{"compound": "orthorhombic Al4CuPdY2 (010)", "space_group": "Amm2", "system": "6.4 Å film", "method": "r2SCAN", "mean distance to the nearest neighbour [Å]": 2.639, "distance between the film's outermost nuclei [Å]": 4.288, "shortest distance between two atoms [Å]": 2.506}